DFT results

[ωB97X-D3(BJ)] gaseous Fe(CO)4(N2)⁺, doublet, cation of: tetracarbonyl(dinitrogen)iron: distance from central Fe to ligand C = 1.899 Å, distance from central Fe to ligand N = 2.155 Å, smallest C–Fe–C bond angle = 90 °, maximum C–Fe–C valence angle = 171 °, θ(C–Fe–N) = 94 °